DFT results

DFT-r2SCAN gives an O atom (bonded to 1 In and 3 Ga; to 3 Ga without the defect; 2.46 Å from the defect) at interstitial H (charge -1; as H on metal; nearest metals Ga at 1.8 Å, In at 2.0 Å, Ga at 2.8 Å, Ga at 3.0 Å and Ga at 3.2 Å) in a-InGaZnO (In:Ga:Zn = 2:3:1) (remark: such values missed their lab check; a learned potential made the glass; usually not the lowest form at this charge) a quadrupole coupling C_Q of ¹⁷O of 3.41 MHz and a field-gradient asymmetry η of 0.41.

DFT-r2SCAN predicts that an O atom (bonded to 2 In and 2 Zn; 3.09 Å from the defect) at an O vacancy holding one H (charge -1; as H on metal; the missing O was bonded to 1 In and 2 Zn; nearest metals Zn at 1.9 Å, Zn at 1.9 Å, In at 2.5 Å, Zn at 3.0 Å and Ga at 3.1 Å) in amorphous In-Ga-Zn oxide (In:Ga:Zn = 1:1:4) (remark: such values missed their lab check; a learned potential made the glass; metals trap two of the electrons, and in HSE06 such forms are almost never as stable as charge +1; includes a lasting rearrangement of the glass) has a quadrupole coupling C_Q of ¹⁷O of 2.22 MHz and a field-gradient asymmetry η of 0.72.

LAK on r2SCAN geometries gives an O atom (bonded to 2 In and 2 Zn; 3.31 Å from the defect) at interstitial H (charge +1; as a hydroxyl; nearest metals Zn at 2.6 Å, In at 2.6 Å, In at 2.6 Å, Zn at 3.0 Å and Ga at 3.0 Å) in a-InGaZnO (In:Ga:Zn = 2:1:1) (remark: such values missed their lab check; a learned potential made the glass) a quadrupole coupling C_Q of ¹⁷O of 2.41 MHz.

HSE06 on r2SCAN geometries gives an O atom (bonded to 2 In, 1 Ga and 1 Zn; 3.57 Å from the defect) at an O vacancy (charge 0; the missing O was bonded to 3 In and 1 Ga; nearest metals In at 1.8 Å, In at 2.0 Å, In at 2.2 Å, Ga at 2.4 Å and Ga at 3.3 Å) in InGaZnO4 (amorphous) (remark: such values missed their lab check; a learned potential made the glass) a quadrupole coupling C_Q of ¹⁷O of -3.33 MHz.